DFT results

DFT-r2SCAN run on rhombohedral Ba6SrI14 (R-3) finished: shear modulus = 7 GPa, Young's modulus = 20 GPa
DFT-r2SCAN run on K2Pt3TiCl12 (P-1) finished: shear modulus = 5 GPa, Young's modulus = 14 GPa
DFT-r2SCAN run on orthorhombic Gd3RuO7 (Cmc2_1) finished: shear modulus = 74 GPa, Young's modulus = 188 GPa
r2SCAN+rVV10 run on NaMgAlIrO6 (R3) finished: shear modulus = 74 GPa, Young's modulus = 190 GPa
r2SCAN+rVV10 run on monoclinic Na3LaBi2Se6 (C2/m) finished: shear modulus = 24 GPa, Young's modulus = 60 GPa
DFT-r2SCAN run on Ba8Mo8O23 (P4/mmm) finished: shear modulus = 91 GPa, Young's modulus = 230 GPa
DFT-r2SCAN run on orthorhombic Ti3W4B8 (Immm) finished: shear modulus = 232 GPa, Young's modulus = 553 GPa
r2SCAN+U run on rhombohedral SrNi2(PO4)2 (R-3) finished: shear modulus = 55 GPa, Young's modulus = 134 GPa